Computed values

Al3Ti [I4/mmm], interstitial N next to a vacancy of Al, vacancy on the 2b Al site, D022 structure by DFT (PBEsol) (remark: not checked against measurements) -> formation energy relative to the most stable N site in the extreme Al-rich limit, where a native defect has zero formation energy 1.75 eV, formation energy relative to the most stable N site in the extreme Ti-rich limit, where a native defect has zero formation energy 1.13 eV, ΔEf relative to the most stable N site (midpoint chemical potentials) 1.44 eV